[HSE06 on r2SCAN geometries] amorphous In-Ga-Zn-O (In:Ga:Zn = 3:1:2), O atom (bonded to 4 In; 3.20 Å from the defect) at an O vacancy holding one H (charge +1; as H on metal; the missing O was bonded to 3 In and 1 Zn; nearest metals Zn at 1.7 Å, In at 2.2 Å, In at 2.5 Å, In at 2.6 Å and In at 3.4 Å) (remark: such values missed their lab check; a learned potential made the glass; includes a lasting rearrangement of the glass): ¹⁷O quadrupolar coupling constant C_Q = 1.97 MHz